Simulation summary

At the DFT-LDA level, tetragonal Br2 Cl1 Cs1 Pb1 in P4/mmm, No. 123 (remark: without LO-TO splitting) shows a highest Γ-point phonon frequency of 184 1/cm.

According to r2SCAN meta-GGA, trigonal Al6 Co1 Pt3 in P3m1, No. 156 (remark: doubtful: it includes the strain energy of another functional's geometry) has an E_f of -0.91 eV per atom.

At the r2SCAN meta-GGA level, TaSi2CGe2 in P3m1 shows a near-Fermi-level density of states (DOS, window half-width ≈ 0.2 eV) of 0.312 states/eV per atom.

According to rev-vdW-DF2, trigonal Hf1 S4 Sn1 in P-3m1, No. 164 (under uniaxial strain of -1.6% in the [11-20] direction) has a directionally averaged hole effective mass (harmonic mean) of 0.835 m_e, an E_strained − E_unstrained of 2.456 meV/atom and a stress along the uniaxial loading direction (positive for tension) of -2.106 GPa.

Experimentally, unstrained ZnIn2Se4 (defect chalcopyrite, I-4) has a = 5.711, c = 11.42 Å (298 K) and a density of 5.44 g/cm³. At the DFT (PBEsol) level, ZnIn2Se4 in I-4 (+2% biaxial strain in the (001) plane) shows an a-axis lattice constant of 5.789 Å, a c-axis lattice parameter of 11.26 Å, a theoretical density of 5.377 g/cm³, an average nearest-neighbor distance of 2.510 Å, a minimum first-shell distance around Se of 2.470 Å and a first-shell Se bond distance (max.) of 2.612 Å.

At the DFT (PBEsol) level, rhombohedral As1 Ga2 In3 Sb4 in R3m, No. 160 (biaxial ε_∥ = -2.4%, (0001) plane) shows an a-axis lattice constant of 4.334 Å, a c-axis lattice parameter of 55.34 Å, a theoretical density of 5.788 g/cm³, an average nearest-neighbor distance of 2.662 Å, a minimum first-shell distance around Ga of 2.593 Å and a first-shell Ga bond distance (max.) of 2.651 Å.

At the DFT (PBE) level, rhombohedral C2 Si1 Ti1 in R3m, No. 160 shows a directionally averaged hole effective mass (harmonic mean) of 1.422 m_e, a G_H of 70.81 GPa, a polycrystalline Young's modulus (Hill) of 187.8 GPa, an elastic stiffness constant C11 of 340.0 GPa and an elastic stiffness constant C12 of 102.0 GPa.

According to PET-OMAD-S (machine-learned potential), monoclinic N5 Nb2 Ta2 V1 in C2/m, No. 12 has an E_f of -1.15 eV per atom.

At the HSE06@PBE level, a sheet of Ba3 O4 Sn1 (uniaxial ε = +2% along the shortest lattice translation) shows a theoretical band-gap energy of 1.32 eV.

At the SevenNet-0 (machine-learned potential) level, monoclinic Nb1 O4 Zr1 in P21, No. 4 shows a compression modulus of 144 GPa.

At the DFT (PBE) level, monoclinic Ge1 Si1 in C2/m, No. 12 (biaxial ε_∥ = +1.5%, (100) plane) shows an a-axis lattice constant of 13.13 Å, a unit-cell parameter b of 4.029 Å, a c-axis lattice parameter of 11.39 Å, a theoretical density of 3.697 g/cm³, an average nearest-neighbor distance of 2.414 Å and a minimum first-shell distance around Si of 2.377 Å.

At the DFT (PBEsol) level, Sr2ScBiO6 in P4/mmm shows a volume of 14.0 Å3/atom.

At the DFT (PBEsol) level, cubic SrTiO3 in Pm-3m (+4.5% biaxial strain in the (001) plane) shows a softest optical mode frequency at q = 0 (negative if unstable) of -278.7 1/cm.

At the MACE-MPA-0 (machine-learned potential) level, cubic Al1 Pt4 Ti1 in F-43m, No. 216 shows a volume of 16.8 Å3/atom.

According to SevenNet-l3i5 (machine-learned potential), rhombohedral Co1 W1 in R-3m, No. 166 has a volume of 13.4 Å3/atom.

At the DFT (PBE) level, hexagonal Co6 Ge5 Si1 Zr1 in P-6m2, No. 187 shows a near-Fermi-level density of states (DOS, window half-width ≈ 0.4 eV) of 0.767 states/eV per atom.

At the DFT (PBEsol) level, tetragonal In1 Si1 in I-4m2, No. 119 shows an a-axis lattice constant of 5.319 Å, a c-axis lattice parameter of 2.917 Å, a theoretical density of 5.752 g/cm³, an average nearest-neighbor distance of 2.758 Å, a minimum first-shell distance around Si of 2.758 Å and a first-shell Si bond distance (max.) of 2.917 Å.

Experimentally, AgAlTe2 (I-42d) has a band gap of 2.27 eV. At the DFT-LDA level, monoclinic AgAlTe2 (silver aluminium telluride) in Pm, No. 6 shows a theoretical band-gap energy of 0.00 eV.

At the DFT (PBE) level, tetragonal Co2 Lu1 P2 in I4/mmm, No. 139 shows an a-axis lattice constant of 3.836 Å and a c-axis lattice parameter of 18.36 Å.

According to Stillinger-Weber (force field), trigonal Cd2 S1 Te1 in P3m1, No. 156 has a volume of 29.1 Å3/atom.

At the DFT (PBE) level, hexagonal Co6 Li3 Pd1 Ti3 in P63/mmc, No. 194 shows an E_f of -0.08 eV per atom.

According to DFT (PBE), MgZnIn4O8 in F-43m (on the lattice of CdZnIn4O8) has a theoretical band-gap energy of 1.25 eV.

According to DFT (PBEsol), orthorhombic Al2 As1 Ga1 P2 in Imm2, No. 44 has a low-frequency dielectric constant of 11.7.

At the MACE-MPA-0 (machine-learned potential) level, tetragonal Ag1 Fe2 In1 Te4 in I-42m, No. 121 shows a volume of 31.3 Å3/atom.